First-principles data

Compound	Space group	Case	Method	Remark	Result
sinoite (Si2N2O)	-	-1.5% uniaxial strain along [001]	PBEsol	without LO-TO splitting	top zone-centre optical mode 1059 cm-1
LiK2BiF6 (lithium potassium bismuth fluoride)	R-3	-	PBEsol	-	E_f -2.66 eV/atom
intermetallic Hf5Ta3V4	I4mm	-	LAK	doubtful: it includes the strain energy of another functional's geometry	E_mix (ref. Ta2V and Hf2V, both P4/nmm) 54.62 meV atom⁻¹
HfSe3	P21/m	-0.75% uniaxial strain along [010]	rVV10	doubtful: the gap is so narrow that the bands may be crossed or inverted	calculated minimum vertical band gap 0.376 eV
CsPdI3 (cesium palladium iodide)	C2/m	-	PBEsol	-	volume per atom 42.3 Å³ per atom
Co3CuN (cobalt copper nitride)	Pm-3m	-	SOGGA11	-	density of states within about 0.2 eV of the Fermi energy 1.368 states/eV per atom; spin polarization P close to the Fermi level -67.44 %; shear modulus (VRH average) 99.38 GPa; E_VRH 256.6 GPa; elastic stiffness constant C11 375.1 GPa; elastic stiffness constant C12 119.4 GPa
Hf2Rh2AsP	P-4m2	-	r2SCAN	without LO-TO splitting	top zone-centre optical mode 270 cm-1
RuIrO4	Cmmm	-	PBEsol	-	volume per atom 10.4 Å³ per atom
AgRhSe2	R-3m	on the lattice of NaRhSe2	PBEsol	-	calculated band gap 0.00 eV
Be3MgSeTe3	R3m	-	SevenNet-l3i5 (machine-learned potential)	-	bulk modulus 42 GPa
In3Ga2As4P	Cm	-	HSE06	-	calculated band gap 0.73 eV
intermetallic RhPtZnSn	Pmmm	-	BLYP	doubtful	average Fermi velocity 6.689 10⁵ m/s